First-principles data

r²SCAN run on Zr12TiIn3 [P4/mmm] finished: Ti-site V_zz = -2.06 ×10²¹ V/m², EFG asymmetry parameter η at the Ti site = 0.00, magnitude of C_Q(Ti) = 12.3 MHz, highest NQR transition frequency for Ti = 2.64 MHz
r²SCAN run on Zr3CBi [Cmcm] finished: electronic DOS at the Fermi energy = 0.45 per eV per atom
r²SCAN run on FeRh2Zn [Fm-3m] finished: average Bader charge of Fe = 0.73 e, average Bader charge of Rh = -0.57 e, average Bader charge of Zn = 0.41 e
r2SCAN+rVV10 run on KPb2YBr8 [P2/m] finished: hole effective mass at 11° from the normal to the ab plane = 0.79 m_e, hole effective mass at 11° from the a axis = 2.0 m_e, effective hole mass parallel to b = 6.3 m_e
r2SCAN+rVV10 run on Tl3ZnCl5 [I4/mcm] finished: in-plane (ab) electron effective mass = 0.58 m_e, c-axis electron effective mass = 1.6 m_e
r²SCAN run on YSc5Mg6 [Immm] finished: interband ε_2 at 0.5 eV = 22, interband ε_2 at 0.75 eV = 21, interband ε_2 at 1 eV = 16, interband ε_2 at 1.25 eV = 22, interband ε_2 at 1.5 eV = 23, interband ε_2 at 2 eV = 17
r2SCAN+rVV10 run on C15H23AlSi [P-1] finished: mean atomic volume = 9 A^3/atom
r²SCAN run on FeRu [P4/mmm] finished: ρλ along the worst axis = 33.6 ×10⁻¹⁶ Ω m²
r²SCAN run on AuNbS2 [P6_3/mmc] finished: wavelength of the dip in R(λ) = 470 nm, reflectivity at the dip wavelength = 33 %
r²SCAN run on ScNi3B2 [Imma] finished: bare Drude plasma energy = 3.51 eV, minimum unscreened plasma energy over polarizations = 2.87 eV, ħω of the lowest plasmon = 18.33 eV, plasmonic quality factor −ε_1/ε_2 at 633 nm = 0.21, solar absorptance α_s (opaque) = 46 %, T_vis of a 10 nm film = 32 %
r²SCAN run on SrCu3O4 [Cmmm] finished: first-neighbor distance r(Cu–O) = 1.92 angstrom, first-neighbor distance r(Sr–O) = 2.64 angstrom
r²SCAN run on Ti8V2Fe [C2/m] (remark: metallic, and in good metals electrons carry most of the heat) finished: Pugh's ductility index (B/G) = 2.35, longitudinal wave speed c_L = 5.76 km s⁻¹, transverse sound velocity = 3.00 km s⁻¹, average sound velocity = 3.36 km s⁻¹, θ_D = 394 K, κ_min = 1.0 W m⁻¹ K⁻¹